2H-MoS2 (P63/mmc), Fe substituting for Mo, 1 in 8 by optB88-vdW → total spin moment per cell 2.002 μ_B, largest on-site spin moment 1.678 μ_B
orthorhombic MoWSi4 (Cmmm), neutral molybdenum vacancy defect, 36 atoms per supercell, pure elements as reference by PBE → ΔE_f 3.54 eV
tetragonal CrSi2 (I4/mmm), neutral chromium-on-silicon antisite, Cr-rich limit, 27-atom supercell by r²SCAN (remark: doubtful: it includes the strain energy of another functional's geometry) → ΔE_f 1.62 eV
trigonal WRuN2 (P3m1), (11-20) facet, 4.2-Å-thick slab by PBE → N(E) within ~0.2 eV of E_F 0.451 states/eV per atom
rhombohedral Ga3NO3 (R-3m) by PBE → a 5.927 Å, length of lattice vector c 14.77 Å
monoclinic MoWNb2S8 (Cm) by PBE+D3(BJ) → cell volume per atom 17.7 Å³ per atom
orthorhombic WTaSi4 (Cmmm), (010) facet, 8.0-Å-thick slab by SevenNet-0 (machine-learned potential) → surface energy 1.24 J/m^2
trigonal Si6GeC5 (P31m), neutral silicon vacancy defect (site 1 of 3), 36 atoms per supercell, pure elements as reference by PBEsol (remark: doubtful: it includes the strain energy of another functional's geometry) → ΔE_f 3.17 eV